Calculations on an isolated 0.63 nm thick (110) slab of RuAl (Pm-3m) (3 atomic layers, with 7.9 O atoms/nm² adsorbed in an ordered layer on the top face, 300 K, current along [1-10]) with r2SCAN (remark: not checked against measurements; magnetic here, unlike the bulk, perhaps spuriously; functionals differ widely on its moments) yield a Sharvin conductance per width GSh/W at a Fermi-level offset of -0.2 eV of 5.46 G₀/nm, a Sharvin conductance per width GSh/W at a Fermi-level offset of -0.1 eV of 5.36 G₀/nm, a Sharvin conductance per width GSh/W at a Fermi-level offset of +0.1 eV of 5.43 G₀/nm and a Sharvin conductance per width GSh/W at a Fermi-level offset of +0.2 eV of 5.08 G₀/nm.
Calculations on the formation of Al(Cp)* and CH3CH(CH2)CH3* from Al(CH3CH(CH2)CH3)(Cp)* over the mixed Al/Rh-terminated (110) facet of RhAl with r2SCAN+rVV10//rev-vdW-DF2 (remark: this method puts whole depositions too far uphill) yield a reaction energy relative to isolated adsorbed species, without coadsorbate interactions of 0.21 eV.
With ωB97M-V//ωB97X-D3(BJ), we obtain for the gas-phase reaction Si(CH3)3(OCH3) + SiH(NH2)3 → SiH(CH3)3 + Si(NH2)3(OCH3) (second reactant: a molecular model of a hydride on nitride; surface modeled: silicon nitride) (remark: not checked against measurements) a molar reaction enthalpy ΔrH at T = 298 K of -13.8 kJ/mol, a ΔGr at 1 bar and 100 °C of -12.1 kJ/mol, a ΔGr at 1 bar and 200 °C of -11.6 kJ/mol, a ΔGr at 1 bar and 300 °C of -11.1 kJ/mol and a ΔGr at 1 bar and 400 °C of -10.7 kJ/mol.
Calculations on an extra Co atom in amorphous CaMgSi2O6 (charge +2, mean over cells) with DD-PBE0 on r2SCAN geometries (remark: not checked against measurements; a learned potential made the glass) yield a diffusion barrier for 10 Å of travel starting at the global-minimum site of 2.26 eV.
With r2SCAN-D4//PBE0-D3(BJ), we obtain for gaseous MoF5 (10 Pa in 100 Pa of N2) (remark: not checked against measurements; a ground state's spin is unsure) a log10 of the equilibrium monomer fraction at 100 °C, per formula unit of -1.9, a log10 of the equilibrium monomer fraction at 200 °C, per formula unit of 0.0, a log10 of the equilibrium monomer fraction at 300 °C, per formula unit of 0.0 and a log10 of the equilibrium monomer fraction at 400 °C, per formula unit of 0.0.
With G₀W₀@r2SCAN + r2SCAN relaxation energies, we obtain for Co_{Si} in diamond cubic Si (Fd-3m) (remark: less sure for a partly filled d or f shell; not converged with the cell's size; not checked against measurements) a transition level ε(+/0) measured from the VBM of 0.47 eV and a transition level ε(0/−) measured from the VBM of 1.09 eV. When Si (Fd-3m) is measured, the defect level above the valence band is 0.41 eV (for Co, donor, substitutional, activation energy) and the defect level above the valence band is 0.39 eV (for Co, acceptor).
Calculations on Pd_{C} in cubic diamond (C) (charge +1, 1 unpaired electron) with PBEsol (remark: rough, as its spin state depends on the k-points) yield an on-site IFC of Pd (softest axis) of 35.3 eV/Å², an on-site IFC of Pd (intermediate axis) of 35.3 eV/Å² and a maximum principal value of the onsite force-constant tensor Φii of the palladium atom of 44.0 eV/Å².
With LC-ωPBE-D3(BJ)/SMD//B3LYP-D4, we obtain for the aqueous cleavage of the Si-Ge bond of Si(GeH3)F2-GeH3 (a cluster model of SiGe) by OH⁻ (3 further explicit waters, etchant at 1 mol/L, associative path) (remark: this method missed its lab check; rough, as its top isn't a saddle; ωB97M-V's barriers for Ge and SiGe are far above those from measured etch rates) a Gibbs free energy barrier at 25 °C (largest rise from the reactants or any preceding minimum) of 44.8 kJ/mol and a decadic logarithm of the Eyring–Polanyi rate per bond in s⁻¹ at 25 °C with etchant at 1 mol dm⁻³ of 4.9.
With PBEsol + Boltzmann transport with a constant mean free path, we obtain for CaHgPb (P63/mmc) (r2SCAN structure) (remark: the same calculation in r2SCAN missed its lab check) a 295 K Hall concentration (unsigned, from the mean Hall coefficient) of 2.23 ×10²² cm⁻³ and a carrier Hall mobility normalised to a mean free path of 1 nm at 295 K of 1.47 cm²/Vs.
Calculations on the dissociation of adsorbed MoO2Br2 into adsorbed MoOBr2 and O on Mo(111) with r2SCAN+rVV10//rev-vdW-DF2 (remark: this method puts whole depositions too far uphill) yield a reaction energy relative to isolated adsorbed species, without coadsorbate interactions of 0.05 eV.
With r2SCAN+rVV10, we obtain for atomic F adsorbed on Ru(0001), with a full layer of H in fcc hollows (coverage 0.99 per nm²) (remark: at best metastable, as a reacted form is lower in r2SCAN+rVV10) a surface deformation energy of 0.33 eV, an interaction energy of adsorbate and substrate frozen in their adsorbed geometries of -3.19 eV, an adsorption energy contribution from nonlocal vdW correlation of -0.09 eV, a change in zero-point energy upon adsorption of 0.05 eV and a largest harmonic wavenumber of the adsorbed species of 466 cm-1.
With detailed balance with unit sticking on RPBE//rev-vdW-DF2, we obtain for Si2H6 on Ni-terminated delta-Ni2Si(100) (axes b < a < c) (remark: the same calculation in rev-vdW-DF2 missed its lab check on binding energies) a log10 k_des(200 °C) in s⁻¹ of -4.2, a log10 k_des(300 °C) in s⁻¹ of -0.3 and a log10 k_des(400 °C) in s⁻¹ of 2.4.
With scalar-relativistic LDA, we obtain for an isolated neutral Ti–Pt atom pair (lowest electronic state found, head-on collision, by centre-of-mass energy) (remark: not checked against measurements; lacks spin-orbit coupling, which matters here) a r_min at 1 eV of 1.570 Å, a r_min at 3 eV of 1.531 Å, a r_min at 10 eV of 1.433 Å, a r_min at 30 eV of 1.281 Å and a r_min at 100 eV of 1.062 Å.
Calculations on an In atom (neighbours O at 2.09, 2.15, 2.18, 2.36, 2.36 and 2.41 Å; nearest metal Zn at 2.93 Å; 5.06 Å from the defect) at an O vacancy holding one H (charge 0; as H on metal; the missing O was bonded to 1 In, 1 Ga and 2 Zn; nearest metals Ga at 1.8 Å, Zn at 2.1 Å, In at 2.4 Å, Zn at 2.6 Å and Ga at 2.6 Å) in amorphous InGaZnO4 quenched at 270 K/ps with LAK on r2SCAN geometries (remark: not checked against measurements; a learned potential made the glass; the isotropic part lacks core polarization; this form is never the stable one in HSE06) yield an A_iso(¹¹⁵In) of 34.7 MHz, a ¹¹⁵In hyperfine interaction along the principal axis of weakest coupling of 33.4 MHz, a principal hyperfine parameter Aii of ¹¹⁵In (second largest in magnitude) of 33.6 MHz and a ¹¹⁵In A-tensor principal value (largest by absolute value) of 37.0 MHz.
With PBE0-D3(BJ)/SMD//B3LYP-D4, we obtain for Si(GeH3)2F-H + HF2⁻ (aqueous Si-H cleavage, SiGe cluster model) (3 further explicit waters, etchant at 1 mol/L, an alternative to the lowest path found, associative path) (remark: this method missed its lab check; rough, as a constrained structure stands in for a saddle) a Gibbs free energy barrier at 25 °C (largest rise from the reactants or any preceding minimum) of 62.5 kJ/mol.
Calculations on Cu on Si's site in Si2N2O (Cmc21) (charge -2, spin 1/2, about C1 symmetry, nucleus: Si with 1 O at 1.57 Å and 3 N at 1.74 to 1.75 Å, 3.02 Å from the atom with the most spin) with PBEsol on HSE06 geometries yield a ∫(ρ↑ − ρ↓) dV over the atom's Voronoi cell of 0.005 electrons.